With PBE+D3(BJ), we obtain for InAlSSe (Pm) an average volume per atom of 25.2 Å^3/atom.